Computed values

According to DFT-r2SCAN, Ti2ON2 [P1, triclinic] has a computed VBM–CBM gap of 1.2 eV.
According to DFT-HSE06, Na10SrSi12 [I-43m, cubic] has a computed VBM–CBM gap of 1.4 eV.
According to DFT-HSE06, C17H19ClN2Ti [P-1] has a computed VBM–CBM gap of 2.5 eV.
At the DFT-HSE06 level, AgVAsO6 [C2/c, monoclinic] shows a computed VBM–CBM gap of 1.8 eV.